First-principles data

The As_N–H_i center in hexagonal gallium nitride (charge 0, spin 1/2, about Cs symmetry, nucleus: Ga with 1 H at 1.82 Å and 3 N at 1.96 to 1.97 Å, with the most spin) was studied in r²SCAN on HSE06 geometries (remark: this charge is never the stable one), where its ⁶⁹Ga quadrupolar coupling constant CQ equals 16.3 MHz and its N↑ − N↓ in the atom's Voronoi cell equals 0.232 electrons.